{"formula": "Ca3Ba3AsP5", "sg": "R3", "xc": "evGW@r2SCAN", "calculated bandgap energy [eV]": 1.28}